DFT results

With HSE06 hybrid DFT, we obtain for a substitutional Zr impurity at the Mg site in rock-salt magnesium oxide (in its lowest form at each charge) (remark: the supercell may bias an open shell's anisotropy; not checked against measurements) a biaxial strain coefficient of the defect formation energy ((001) plane, tensile positive), lowest value over all orientations, charge state 0 of -162 meV/%, a largest (most positive or least negative) strain derivative of the formation energy among defect orientations, (001) biaxial tension, q = 0 of -115 meV/%, a strain derivative of the defect formation energy for uniaxial stress along [110] (tensile strain positive), charge state 0, minimum over defect orientations of -77 meV/% and a dE_f/dε for uniaxial stress ∥ [110] (ε > 0 in tension, q = 0, max. over orientations) of -55 meV/%. Calculations on a substitutional Mn impurity at the Al site in corundum (alumina) (in its lowest form at each charge) with r2SCAN meta-GGA (remark: the supercell may bias an open shell's anisotropy; not checked against measurements) yield a rate of change of formation energy with (001) in-plane biaxial tensile strain at charge 0 of -107 meV/%, a strain derivative of the defect formation energy for uniaxial stress along [100] (tensile strain positive), charge state 0, minimum over defect orientations of -62 meV/% and a dE_f/dε for uniaxial stress ∥ [100] (ε > 0 in tension, q = 0, max. over orientations) of -10 meV/%. With DD-r2SCAN, we obtain for a substitutional Pd impurity at the In site in bixbyite indium oxide (space group Ia-3) (in its lowest form at each charge) (remark: the supercell may bias an open shell's anisotropy; not checked against measurements) a biaxial strain coefficient of the defect formation energy ((001) plane, tensile positive), lowest value over all orientations, charge state 0 of 4 meV/%, a largest (most positive or least negative) strain derivative of the formation energy among defect orientations, (001) biaxial tension, q = 0 of 61 meV/%, a strain derivative of the defect formation energy for uniaxial stress along [110] (tensile strain positive), charge state 0, minimum over defect orientations of -9 meV/% and a dE_f/dε for uniaxial stress ∥ [110] (ε > 0 in tension, q = 0, max. over orientations) of 48 meV/%. Calculations on a substitutional Re impurity at the Ga site in monoclinic IGZO (space group P2/m) (with its cations ordered, in its lowest form at each charge) with HSE06 hybrid DFT (remark: the supercell may bias an open shell's anisotropy; not checked against measurements) yield a strain derivative of the defect formation energy, dE_f/dε, for biaxial tension in the (001) plane, q = +2, EF at the VBM of 70 meV/% and a slope of defect formation energy vs. tensile strain, uniaxial stress along [100], charge +2, Fermi level at the valence band edge of 4 meV/%. With r2SCAN meta-GGA, we obtain for a defect pair of a substitutional N impurity at the O site and a substitutional Mg impurity at the Hf site in monoclinic hafnium oxide (in its lowest form at each charge) (remark: the supercell may bias an open shell's anisotropy; not checked against measurements) a rate of change of formation energy with (001) in-plane biaxial tensile strain at charge 0 of -7 meV/% and a dE_f/dε (uniaxial stress ∥ [100], tensile ε > 0, q = 0) of -46 meV/%. With r2SCAN meta-GGA, we obtain for a defect pair of a substitutional N impurity at the O site and a substitutional As impurity at the Si site in α-quartz silica (in its lowest form at each charge) (remark: the supercell may bias an open shell's anisotropy; not checked against measurements) a strain derivative of the defect formation energy, dE_f/dε, for biaxial tension in the (001) plane, q = +1, EF at the VBM of 23 meV/%, a strain sensitivity of the defect formation energy under [100] uniaxial tensile stress, signed minimum over orientations (q = +1, Fermi level at VBM) of 1 meV/% and a formation energy change per unit tensile strain under [100] uniaxial stress, highest value over orientations, q = +1, EF at the valence band maximum of 24 meV/%. Calculations on interstitial C in β-Si3N4 (space group P63/m) (in its lowest form at each charge) with HSE06 hybrid DFT (remark: the supercell may bias an open shell's anisotropy; not checked against measurements) yield a strain derivative of the defect formation energy, dE_f/dε, for biaxial tension in the (001) plane, q = -1, EF at the VBM of -32 meV/%, a strain sensitivity of the defect formation energy under [100] uniaxial tensile stress, signed minimum over orientations (q = -1, Fermi level at VBM) of -46 meV/% and a formation energy change per unit tensile strain under [100] uniaxial stress, highest value over orientations, q = -1, EF at the valence band maximum of 29 meV/%. With HSE06 hybrid DFT, we obtain for a defect pair of a substitutional N impurity at the O site and a substitutional C impurity at the O site in monoclinic zirconia (in its lowest form at each charge) (remark: the supercell may bias an open shell's anisotropy; not checked against measurements) a strain derivative of the defect formation energy, dE_f/dε, for biaxial tension in the (001) plane, q = +2, EF at the VBM of -28 meV/% and a slope of defect formation energy vs. tensile strain, uniaxial stress along [100], charge +2, Fermi level at the valence band edge of 4 meV/%. With HSE06 hybrid DFT, we obtain for an interstitial N atom in monoclinic gallium oxide (in its lowest form at each charge) (remark: the supercell may bias an open shell's anisotropy; not checked against measurements) a strain derivative of the defect formation energy, dE_f/dε, for biaxial tension in the (001) plane, q = +1, EF at the VBM of -74 meV/% and a slope of defect formation energy vs. tensile strain, uniaxial stress along [100], charge +1, Fermi level at the valence band edge of -13 meV/%. With r2SCAN meta-GGA, we obtain for a vacancy of O next to a vacancy of Zr in HfZrO4 (space group Pc) (an ordered alloy, in its lowest form at each charge) (remark: the supercell may bias an open shell's anisotropy; not checked against measurements) a strain derivative of the defect formation energy, dE_f/dε, for biaxial tension in the (001) plane, q = -3, EF at the VBM of -25 meV/% and a slope of defect formation energy vs. tensile strain, uniaxial stress along [100], charge -3, Fermi level at the valence band edge of 55 meV/%.